{"formula": "Ru2Al3", "sg": "I4/mmm, no. 139", "case": "Ge impurity, rich limits from the elemental reference phases or the onset of spontaneous vacancy formation, neglecting secondary compound phases", "xc": "optB86b-vdW on r2SCAN geometries", "remark": "the same calculation in r2SCAN missed its lab check; this route is in doubt", "equilibrium activation energy of diffusion by Ru vacancies, from its most stable site (Ru-rich) [eV]": 7.84, "equilibrium activation energy of diffusion by Al vacancies, from its most stable site (Ru-rich) [eV]": 2.61, "equilibrium activation energy of diffusion by Ru vacancies, from its most stable site (Al-rich) [eV]": 3.38, "equilibrium activation energy of diffusion by Al vacancies, from its most stable site (Al-rich) [eV]": 3.72}
{"formula": "ruthenium monosilicide", "sg": "Pm-3m, no. 221", "case": "Hf impurity, rich limits from the elemental reference phases or the onset of spontaneous vacancy formation, neglecting secondary compound phases", "xc": "optB86b-vdW on r2SCAN geometries", "remark": "the same calculation in r2SCAN missed its lab check; may not be converged with the cell's size; this route is in doubt", "equilibrium activation energy of diffusion by Ru vacancies, from its most stable site (Ru-rich) [eV]": 6.63, "equilibrium activation energy of diffusion by Ru vacancies, from its most stable site (Si-rich) [eV]": 4.82}
{"formula": "ruthenium monoaluminide", "sg": "Pm-3m, no. 221", "case": "Cd impurity, rich limits from the elemental reference phases or the onset of spontaneous vacancy formation, neglecting secondary compound phases", "xc": "PBEsol on r2SCAN geometries", "remark": "the same calculation in r2SCAN missed its lab check; this route is in doubt", "equilibrium activation energy of diffusion by Ru vacancies, from its most stable site (Ru-rich) [eV]": 4.05, "equilibrium activation energy of diffusion by Al vacancies, from its most stable site (Ru-rich) [eV]": 6.27, "equilibrium activation energy of diffusion by Ru vacancies, from its most stable site (Al-rich) [eV]": 2.80, "equilibrium activation energy of diffusion by Al vacancies, from its most stable site (Al-rich) [eV]": 10.03}
{"formula": "RuTi", "sg": "Pm-3m", "case": "dissolved Sn, rich limits set by the pure elements or spontaneous vacancies, ignoring other compounds", "xc": "r2SCAN meta-GGA", "remark": "this method missed its lab check; this route is in doubt", "equilibrium activation energy of diffusion by Ru vacancies, from its most stable site (Ru-rich) [eV]": 9.93, "equilibrium activation energy of diffusion by Ti vacancies, from its most stable site (Ru-rich) [eV]": 4.73, "equilibrium activation energy of diffusion by Ru vacancies, from its most stable site (Ti-rich) [eV]": 5.31, "equilibrium activation energy of diffusion by Ti vacancies, from its most stable site (Ti-rich) [eV]": 6.90}